At the DD-PBE0 on HSE06 geometries level, an O–Al defect pair (Oᵢ–Al(Si)) in β-Si₃N₄ (charge +1, spin 1, about C1 symmetry, nucleus: N with 2 Si at 1.73 to 1.75 Å and 1 Al at 1.83 Å, 3.0 Å from the atom with the most spin) shows an isotropic ¹⁴N hyperfine coupling a of 9.09 MHz, an axial ¹⁴N hyperfine coupling b (A∥ = a + 2b) of 11.4 MHz and a net spin on the atom (in its Voronoi cell) of 0.449 electrons.